Calculated properties

## AlTe in I4/mcm
GGA-PBEsol results
theoretical band gap: 0.00 eV

## In$_2$Ca$_2$S$_5$ in P$\bar{3}$m1, #164, (0001)-plane biaxial strain: -0.8%
r²SCAN+D3(BJ) results
remark: without LO-TO splitting
top optical phonon: 426 cm-1

## PtLaSbO$_6$ in P312, #149, +1.6% biaxial strain in (0001), no Poisson relaxation
r²SCAN results
mean distance to the nearest neighbour: 2.068 Å
shortest distance from O to its first shell of neighbours: 2.014 Å
longest distance from O to its first shell of neighbours: 2.032 Å

## GaLi$_2$BTe$_4$ in I$\bar{4}$, #82
r²SCAN results
lowest optical phonon at the zone centre (negative if imaginary): 54.61 cm⁻¹
mean electronic relative permittivity: 6.936
long-wavelength refractive index (mean over directions): 2.634
birefringence (extraordinary less ordinary index): 0.092

## IrTi$_6$Sb in Pm$\bar{3}$, #200
HSE06 results
longitudinal speed of sound in a polycrystal: 5.532 km/s
transverse speed of sound in a polycrystal: 2.740 km/s
elastic Debye temperature: 359.9 K

## RbLiMg3O4 in Cm
GGA-PBEsol results
shear modulus (Hill average): 46.01 GPa
Young's modulus (Hill average): 115.7 GPa
Poisson's ratio (Hill average): 0.257
longitudinal speed of sound in a polycrystal: 6.485 km/s
transverse speed of sound in a polycrystal: 3.709 km/s

## Pt$_2$YMgSi$_2$ in P$\bar{3}$m1, #164
GGA-PBEsol results
bulk modulus: 134 GPa

## Zr$_3$Mg in Pmm2, #25
EAM (force field) results
lowest optical phonon at the zone centre (negative if imaginary): 77.90 cm⁻¹